1. MgSiF6 (space group P312, No. 149): DFT-r2SCAN bulk modulus B 80 GPa
2. GaAsSe (space group R-3m, No. 166): r2SCAN+rVV10 volume 24.8 Å^3/atom
3. BiAsO4 (space group P21/m): DFT-r2SCAN high-frequency dielectric constant 4.17
4. L21 Ni2TaAl: DFT-r2SCAN electrical resistivity due to phonon scattering at 300 K in the direction of highest conductivity, calculated with r²SCAN 62.29 μΩ·cm, resistivity anisotropy ρ_max/ρ_min (r2SCAN) 1.00, electrical resistivity due to phonon scattering at 77 K, calculated with Ziman's formula and the r2SCAN functional 13.26 μΩ·cm, temperature coefficient of resistivity (TCR) due to electron-phonon scattering at 300 K, calculated with r2SCAN 0.344 % per K, Drude mean free time of electrons at 300 K from the r2SCAN functional 4.5 fs, r2SCAN plasma frequency 4.19 eV
5. ErFeC (space group P42/mmc, No. 131): DFT-r2SCAN G 65 GPa, modulus of elasticity in tension 166 GPa
6. half-Heusler LiAlGe: DFT-r2SCAN net magnetic moment μ 0.00 μB per atom
7. Zn2SnSiP4 (space group I-4): DFT-r2SCAN bulk modulus B 82 GPa
8. Cu4MgNb2Te8 (space group I-42m, No. 121): phonons at Γ and the response to a field (r2SCAN) DC dielectric constant specified in the AMSET settings 8.6, effective PO phonon energy ħω_PO 21 meV
9. TaMo3(211) surface (space group Fm-3m, No. 225): DFT-r2SCAN surface energy 3.21 J/m2
10. ZrSn2Se4 (space group Pbam, No. 55), temperature: 300: derived from AMSET without the carriers' screening of phonons (r2SCAN's bands fitted to HSE06's, with spin-orbit coupling), and from the phonons' Boltzmann equation (r2SCAN+rVV10) n-type zT_max at 900 K with κ_lat extrapolated from 300 K 1.69
11. LiIn2PTe2 (space group I-4m2): DFT-HSE06 calculated E_g 1.61 eV
12. Cs2PbGe (space group I-42d, No. 122): r2SCANh formation energy -0.35 eV per atom
13. Rb2Ni2Cr3O12 (space group P213, No. 198): r2SCAN+U (remark: the magnetic order is undecided) net magnetic moment μ 0.00 μB per atom
14. Pb2Be4O7 (space group P63mc, No. 186), temperature: 300: Boltzmann equation in r2SCAN Tr(κ_L)/3 (r2SCAN, T = 300 K) 2.06 W m-1 K-1, minimum over directions of the lattice thermal conductivity κ_l at 300 K from r2SCAN Boltzmann transport 1.95 W m-1 K-1, lattice thermal conductivity anisotropy ratio κ_max/κ_min at 300 K (BTE, r2SCAN) 1.08, average frequency-normalised phonon broadening at 300 K at the r2SCAN level 4.3 %, off-diagonal share of the lattice thermal conductivity at 300 K from r2SCAN Boltzmann transport 25.44 %
15. Cs2Cd3Te4 (space group Ibam, No. 72): DFT-HSE06 calculated E_g^dir 2.45 eV; vs experiment: band gap = 2.45 eV (direct)
16. LuPtSn (space group F-43m, No. 216): DFT-r2SCAN volume 23.2 Å^3/atom